Simulation summary

palmierite-type Ba3Nb2O8 in R-3m, Hf substitutional on Nb, 1 in 4 by DFT (r2SCAN) => unit-cell parameter a 6.079 angstrom, unit cell dimension c 21.45 angstrom, mean dopant-site bond length (CN = 4) 1.935 angstrom, relative variation of the volume per atom 1.012 %
Y2C3N6 in C2/m, Se substitutional on N (site 3 of 3), 1 in 18 by SOGGA => net spin magnetic moment per cell 1 Bohr magnetons, largest on-site spin moment 0.171 Bohr magnetons
Na3Tl2Br5 in C2/m, neutral vacant Br site (6-fold site), 30-atom cell by hybrid DFT (HSE06) => theoretical largest spacing between adjacent energy levels near the Fermi level 2.750 eV, theoretical HOMO-LUMO gap 0.448 eV, net spin magnetic moment per cell 1 Bohr magnetons, largest on-site spin moment 0.131 Bohr magnetons
Ge2Sb4Se3Te5 in R3m, Sn substitutional on Sb (site 1 of 4), 25% Sn by r2SCAN+rVV10 => theoretical HOMO-LUMO gap 0.000 eV
Sr4BiTe2Br in I4/mmm by MACE-MPA-0+D3(BJ) (machine-learned potential) => mean atomic volume 36.2 Å3/atom
PtNi6Zn2(100) in C2/m, 11.3 Å film by hybrid DFT (HSE06) => theoretical energy gap 0.00 eV
Ti5Nb3C2N6 in Pm, Sn substituting for Nb (next to 1 C and 5 N), 1 in 6 by r2SCAN+SOC => electronic DOS in a window of about ±0.4 eV centered on the Fermi energy 0.406 states/eV per atom
Mn3Cu3Se8 in R-3m, neutral Cu vacancy (4-fold site), 28-atom cell by r2SCAN+rVV10 => electronic DOS in a window of about ±0.4 eV centered on the Fermi energy 0.493 states/eV per atom, spin polarization P close to the Fermi level 36.20 %, net spin magnetic moment per cell 17.39 Bohr magnetons, largest on-site spin moment 3.616 Bohr magnetons
Zr7C2N5 in C2/m, neutral Zr vacancy (site 3 of 4), 42-atom cell by hybrid DFT (HSE06) => electronic DOS in a window of about ±0.4 eV centered on the Fermi energy 0.186 states/eV per atom
FeSi2 in P4/mmm, (110) surface, 7.6 Å film by hybrid DFT (HSE06) (remark: doubtful: it includes the strain energy of another functional's geometry) => surface energy γ 2.17 J/m^2
Ag2In2Te3Se in C2 by hybrid DFT (HSE06) => energy of mixing ΔE_mix (reference states: AgInTe2 and AgInSe2, both in space group I-42d) 6.727 meV atom⁻¹
Sc2Ir3Ga in P-3m1, Sn substitutional on Ga, 1 in 6 by r2SCAN+SOC => electronic DOS in a window of about ±0.4 eV centered on the Fermi energy 0.375 states/eV per atom